Calculated properties

AcPbLiTe₃ in P2₁/m, monoclinic was studied in r2SCAN+rVV10, where its Pb 6s orbital occupancy per atom equals 1.9, its occupied Pb 6s band centre relative to the VBM equals -7.24 eV, its Pb 6p orbital occupancy per atom equals 1.7, its Ac 6d orbital occupancy per atom equals 1.9, its Ac 5f orbital occupancy per atom equals 0.5 and its occupied Ac 5f band centre relative to the VBM equals -2.69 eV. VAl₂Br₈ in C2/c, monoclinic was studied in r2SCAN+U+rVV10, where its Al 3p orbital occupancy per atom equals 1.6, its V 3d orbital occupancy per atom equals 3.7, its occupied V 3d band centre relative to the VBM equals -0.70 eV, its Br 4p orbital occupancy per atom equals 5.4 and its occupied Br 4p band centre relative to the VBM equals -2.65 eV. Within r2SCAN, Co₂Sc₅ in C2/c, monoclinic is found to have a Sc 3d orbital occupancy per atom of 1.9, an E_F-referenced center of mass of the occupied Sc 3d partial DOS of -1.46 eV, a Co 3d orbital occupancy per atom of 8.0 and an E_F-referenced center of mass of the occupied Co 3d partial DOS of -1.71 eV. Within r2SCAN+rVV10, ZnK₂SiSe₄ in Fddd, orthorhombic is found to have a K 3p orbital occupancy per atom of 6.0, an occupied K 3p band centre relative to the VBM of -13.43 eV, a Zn 3d orbital occupancy per atom of 10, an occupied Zn 3d band centre relative to the VBM of -6.26 eV, a Si 3p orbital occupancy per atom of 2.4 and a Se 4p orbital occupancy per atom of 4.9. La2Rh4InGa3 in P-4m2 was studied in r2SCAN, where its In 5s orbital occupancy per atom equals 1.1, its E_F-referenced center of mass of the occupied In 5s partial DOS equals -6.09 eV, its In 5p orbital occupancy per atom equals 1.8, its E_F-referenced center of mass of the occupied In 5p partial DOS equals -3.24 eV, its Ga 4s orbital occupancy per atom equals 1.1 and its E_F-referenced center of mass of the occupied Ga 4s partial DOS equals -6.81 eV. Within r2SCAN, Cu₄Ni₃Hf₂ in C2/m, monoclinic is found to have a Hf 5d orbital occupancy per atom of 3.3, an E_F-referenced center of mass of the occupied Hf 5d partial DOS of -2.88 eV, a Ni 3d orbital occupancy per atom of 8.8, an E_F-referenced center of mass of the occupied Ni 3d partial DOS of -2.21 eV, a Cu 3d orbital occupancy per atom of 9.7 and an E_F-referenced center of mass of the occupied Cu 3d partial DOS of -3.46 eV. PdCs₄Ge₂O₇ in P-1, triclinic was studied in r2SCAN, where its Ge 4p orbital occupancy per atom equals 1.0, its occupied Ge 4p band centre relative to the VBM equals -4.41 eV, its O 2p orbital occupancy per atom equals 5.1 and its occupied O 2p band centre relative to the VBM equals -2.66 eV. Within r2SCAN, Rb2NaInO3 in Cmme is found to have an O 2p orbital occupancy per atom of 5.2 and an occupied O 2p band centre relative to the VBM of -0.87 eV. KAuCO3 in Ibca was studied in r2SCAN, where its O 2p orbital occupancy per atom equals 4.8 and its occupied O 2p band centre relative to the VBM equals -5.11 eV. Within r2SCAN, Ti3Ni3PdAs4 in Pm is found to have an As 4s orbital occupancy per atom of 1.6, an E_F-referenced center of mass of the occupied As 4s partial DOS of -12.30 eV, an As 4p orbital occupancy per atom of 3.9 and an E_F-referenced center of mass of the occupied As 4p partial DOS of -4.45 eV. Within r2SCAN+rVV10, TaFeTe₅ in Cmcm, orthorhombic is found to have a Te 5p orbital occupancy per atom of 4.2 and an E_F-referenced center of mass of the occupied Te 5p partial DOS of -3.08 eV. Within r2SCAN, Fe₄MnHf₅ in P4/mmm, tetragonal is found to have a Hf 5d orbital occupancy per atom of 3.2, an E_F-referenced center of mass of the occupied Hf 5d partial DOS of -2.28 eV, a Mn 3d orbital occupancy per atom of 5.7, an E_F-referenced center of mass of the occupied Mn 3d partial DOS of -2.29 eV, a Fe 3d orbital occupancy per atom of 6.9 and an E_F-referenced center of mass of the occupied Fe 3d partial DOS of -1.58 eV. C₂H₅NS in P2₁/c, monoclinic was studied in r2SCAN+rVV10, where its C 2p orbital occupancy per atom equals 2.7, its occupied C 2p band centre relative to the VBM equals -5.16 eV, its H 1s orbital occupancy per atom equals 0.6, its occupied H 1s band centre relative to the VBM equals -6.03 eV, its N 2p orbital occupancy per atom equals 3.9 and its occupied N 2p band centre relative to the VBM equals -6.25 eV. Within r2SCAN, IrK₂Cs₂O₄ in C2/m, monoclinic is found to have an O 2p orbital occupancy per atom of 5.1 and an occupied O 2p band centre relative to the VBM of -2.90 eV. Pt₂RhLa₄ in C2/m, monoclinic was studied in r2SCAN, where its La 5d orbital occupancy per atom equals 2.0, its E_F-referenced center of mass of the occupied La 5d partial DOS equals -2.23 eV, its La 4f orbital occupancy per atom equals 0.2, its E_F-referenced center of mass of the occupied La 4f partial DOS equals -2.39 eV, its Rh 4d orbital occupancy per atom equals 8.4 and its E_F-referenced center of mass of the occupied Rh 4d partial DOS equals -2.36 eV. Within r2SCAN+rVV10, Ba6Te3SeBr2 in C2/m is found to have a Ba 5p orbital occupancy per atom of 6.0, an E_F-referenced center of mass of the occupied Ba 5p partial DOS of -14.99 eV, a Te 5s orbital occupancy per atom of 1.8, an E_F-referenced center of mass of the occupied Te 5s partial DOS of -11.76 eV, a Te 5p orbital occupancy per atom of 5.4 and an E_F-referenced center of mass of the occupied Te 5p partial DOS of -3.51 eV. Within r2SCAN, silver sulphide in P4/nmm, tetragonal is found to have an Ag 4d orbital occupancy per atom of 9.8, an occupied Ag 4d band centre relative to the VBM of -3.93 eV, a S 3p orbital occupancy per atom of 4.9 and an occupied S 3p band centre relative to the VBM of -3.23 eV. Within r2SCAN, NiCo₃Mn₄ in I4/mmm, tetragonal is found to have a Mn 3d orbital occupancy per atom of 5.7, an E_F-referenced center of mass of the occupied Mn 3d partial DOS of -2.14 eV, a Co 3d orbital occupancy per atom of 7.9, an E_F-referenced center of mass of the occupied Co 3d partial DOS of -1.77 eV, a Ni 3d orbital occupancy per atom of 8.7 and an E_F-referenced center of mass of the occupied Ni 3d partial DOS of -2.41 eV. Within r2SCAN, GaKSi₃O₈ feldspar in P-1, triclinic is found to have a K 3p orbital occupancy per atom of 6.0, an occupied K 3p band centre relative to the VBM of -10.69 eV, a Ga 4s orbital occupancy per atom of 0.5, an occupied Ga 4s band centre relative to the VBM of -6.01 eV, a Ga 4p orbital occupancy per atom of 0.8 and an occupied Ga 4p band centre relative to the VBM of -3.43 eV. Ru₃Sc₃SiSb₂ in P-62m, hexagonal was studied in r2SCAN, where its Sb 5s orbital occupancy per atom equals 1.5, its E_F-referenced center of mass of the occupied Sb 5s partial DOS equals -10.42 eV, its Sb 5p orbital occupancy per atom equals 3.8 and its E_F-referenced center of mass of the occupied Sb 5p partial DOS equals -3.69 eV. Within r2SCAN+U, VTiF₆ in Fm-3m, cubic is found to have a Ti 3d orbital occupancy per atom of 1.7, an occupied Ti 3d band centre relative to the VBM of -6.72 eV, a V 3d orbital occupancy per atom of 3.2, an occupied V 3d band centre relative to the VBM of -1.17 eV, a F 2p orbital occupancy per atom of 5.6 and an occupied F 2p band centre relative to the VBM of -6.24 eV. Within r2SCAN+rVV10, IrTe₆Br₃ in R-3c, rhombohedral is found to have a Br 4p orbital occupancy per atom of 5.4 and an occupied Br 4p band centre relative to the VBM of -2.13 eV. Within r2SCAN, Nb8W2Mo in C2/m is found to have a Nb 4d orbital occupancy per atom of 4.2, an E_F-referenced center of mass of the occupied Nb 4d partial DOS of -1.85 eV, a W 5d orbital occupancy per atom of 4.9, an E_F-referenced center of mass of the occupied W 5d partial DOS of -1.96 eV, a Mo 4d orbital occupancy per atom of 5.3 and an E_F-referenced center of mass of the occupied Mo 4d partial DOS of -1.86 eV. Sm2Mn2Fe15 in R-3m was studied in r2SCAN, where its Sm 5d orbital occupancy per atom equals 2.6, its E_F-referenced center of mass of the occupied Sm 5d partial DOS equals -2.17 eV, its Mn 3d orbital occupancy per atom equals 5.7, its E_F-referenced center of mass of the occupied Mn 3d partial DOS equals -2.20 eV, its Fe 3d orbital occupancy per atom equals 6.7 and its E_F-referenced center of mass of the occupied Fe 3d partial DOS equals -2.36 eV.